DFT results

[r2SCAN meta-GGA] orthorhombic Li1 O4 Rb2 Ta1 (#20): calculated density = 4.81 g cm⁻³, ΔE vs. competing phases = 30 meV atom⁻¹, E_coh per atom = 5.28 eV per atom
[r2SCAN+rVV10] monoclinic Mo1 O10 Ti1 V2 (#4): calculated density = 3.22 g cm⁻³, ΔE vs. competing phases = 20 meV atom⁻¹, E_coh per atom = 6.08 eV per atom
[r2SCANh] monoclinic Hg7 Li1 Mg7 S8 Se8 Tc1 (#6): calculated density = 5.26 g cm⁻³, ΔE vs. competing phases = 129 meV atom⁻¹
[r2SCAN meta-GGA] Zr2Co2Ga3Al7 (Cmm2): calculated density = 5.23 g cm⁻³, ΔE vs. competing phases = 14 meV atom⁻¹, E_coh per atom = 4.38 eV per atom, D(E_F) = 0.28 per eV per atom
[r2SCAN meta-GGA] orthorhombic Co1 Nb1 Ni1 Si2 Zr1 (#31): calculated density = 7.09 g cm⁻³, ΔE vs. competing phases = 23 meV atom⁻¹, E_coh per atom = 5.93 eV per atom, D(E_F) = 0.18 per eV per atom
[r2SCAN meta-GGA] cubic Cd2 Cu3 Ge1 (#213): calculated density = 8.93 g cm⁻³, ΔE vs. competing phases = 22 meV atom⁻¹, E_coh per atom = 2.94 eV per atom, D(E_F) = 0.23 per eV per atom
[r2SCAN+rVV10] KNa2NbS4 (P-421c): calculated density = 2.64 g cm⁻³, ΔE vs. competing phases = -7 meV atom⁻¹, E_coh per atom = 4.14 eV per atom
[r2SCAN+rVV10] Ba2Si2Te (I-42d): calculated density = 3.89 g cm⁻³, ΔE vs. competing phases = 193 meV atom⁻¹, E_coh per atom = 4.24 eV per atom
[r2SCAN meta-GGA] trigonal Bi1 O6 Sb1 Sr1 (#149): calculated density = 6.21 g cm⁻³, ΔE vs. competing phases = 15 meV atom⁻¹, E_coh per atom = 4.41 eV per atom
[r2SCAN meta-GGA] rhombohedral Ca1 Fe1 O2 (#166): calculated density = 4.60 g cm⁻³, ΔE vs. competing phases = 159 meV atom⁻¹, E_coh per atom = 5.30 eV per atom
[r2SCAN meta-GGA] trigonal O1 Zr3 (#150): calculated density = 6.67 g cm⁻³, ΔE vs. competing phases = 78 meV atom⁻¹, E_coh per atom = 6.42 eV per atom, D(E_F) = 0.44 per eV per atom
[r2SCAN meta-GGA] orthorhombic B3 Cr1 Mn7 Si2 (#59): calculated density = 6.31 g cm⁻³, ΔE vs. competing phases = 67 meV atom⁻¹, E_coh per atom = 4.46 eV per atom, D(E_F) = 0.33 per eV per atom